DFT results

diamond cubic Si, (Ga_Si–Ga_Si) defect complex, charge -1, spin 1/2, about D3d symmetry, nucleus: Si with 4 Si at 2.36 Å, 4.39 Å from the atom with the most spin, mean of 6 alike by HSE (remark: the isotropic part lacks core polarization) -> eigenvalue of A(²⁹Si) closest to zero 1.52 MHz, ²⁹Si A-tensor principal component of second-largest magnitude 1.97 MHz, ²⁹Si principal hyperfine coupling constant of largest magnitude 2.21 MHz
β-CSi, N_i, 3C polytype, charge 0, spin 1/2, about C2v symmetry, nucleus: Si with 4 C at 1.88 to 1.89 Å, 3.1 Å from the atom with the most spin, mean of 2 alike by HSE (remark: the isotropic part lacks core polarization) -> eigenvalue of A(²⁹Si) closest to zero -4.70 MHz, ²⁹Si A-tensor principal component of second-largest magnitude -4.89 MHz, ²⁹Si principal hyperfine coupling constant of largest magnitude -6.50 MHz